First-principles data

Calculations on tetragonal zircon bismuth vanadium tetraoxide (I41/amd, no. 141) with MS2 yield a calculated largest energy gap near the Fermi level of 2.743 eV and a calculated E_gap (HOMO-LUMO) of 2.743 eV.
With EAM (force field), we obtain for the Ta3W3Mo2(0 1 0) surface (Immm, no. 71) (11.3 Å slab) a specific surface energy of 2.24 J m⁻².
With HSEsol, we obtain for the AuGa(11-20) surface (P63/mmc, no. 194) (9.6 Å slab) a mean density of states in a window of roughly ±0.2 eV centred on E_F of 0.335 states/eV per atom.
With LDA, we obtain for Cu2PdCo4Ni (P4/mmm, no. 123) a magnetization M of 0.91 μ_B/atom.
With r²SCAN+rVV10, we obtain for antimony incorporated on the selenium sublattice in SrSeO3 (strontium selenite) (Pnma, no. 62) (doped with 25% antimony) a calculated E_gap (HOMO-LUMO) of 0.000 eV.
With r2SCAN, we obtain for a neutral missing antimony atom (4-fold site) in Sr2Ir4GeSb3 (P-4m2, no. 115) (periodic cell with 30 atoms) (remark: doubtful: the average over energy may be far from the value at the Fermi level itself, and can even change the other way) a mean density of states in a window of roughly ±0.4 eV centred on E_F of 0.498 states/eV per atom.
Calculations on WMo4Al (P-1, no. 2) with EAM (force field) yield an isotropic shear modulus μ (Hill approximation) of 96.94 GPa, a Hill Young's modulus E_H of 252.3 GPa, a ν_H of 0.301, a longitudinal sound speed in the polycrystalline material of 5.752 km/s, a polycrystalline shear wave velocity of 3.066 km/s and a Θ_D (elastic) of 405.1 K.
Calculations on CdCoO2 (P4/mmm, no. 123) with WC yield a magnetization M of 0.75 μ_B/atom.
Calculations on the Sc2PdAg(1 1 0) surface (P4/mmm, no. 123) (9.4 Å slab) with PBEsol yield a specific surface energy of 1.28 J m⁻².
With MS1, we obtain for Ti2Ni (Fd-3m, no. 227) a mean density of states in a window of roughly ±0.4 eV centred on E_F of 1.177 states/eV per atom.
Calculations on Sr4Cd2BiSb3 (Cm, no. 8) with vdW-DF-cx (remark: doubtful: it includes the strain energy of another functional's geometry) yield an energy relative to the composition-weighted average of Sr2CdSb2 and Sr2CdBi2 in their Cmc21 forms of 0.039 meV per atom.
With PBEsol, we obtain for the Ti3MoCo2Si3(0 1 0) surface (Amm2, no. 38) (21.5 Å slab) a specific surface energy of 2.85 J m⁻².